DFT results

formula; space group; system; method; remark; isotropic component of the boron-11 hyperfine interaction [MHz]; b(¹¹B) (A∥ = a + 2b) [MHz]
BN; F-43m; C-C pair (C_B–C_B), charge -1, spin 1/2, about C1 symmetry, nucleus: B with 4 N at 1.55 to 1.61 Å, 2.65 Å from the atom with the most spin; r2SCAN on HSE06 geometries; "this charge is never the stable one; in a test radical the isotropic part was over 25% off the all-electron value"; 21.0; 2.05